DFT results

Within r2SCAN+rVV10, vanadium incorporated on the selenium sublattice (site 2 of 2) in beta-selenium(IV) oxide (1 of 8 replaced) is found to have a ⟨d⟩ from the doped site to its 3 NNs of 1.821 Å and a lattice volume change on a per-atom basis of 2.769 %.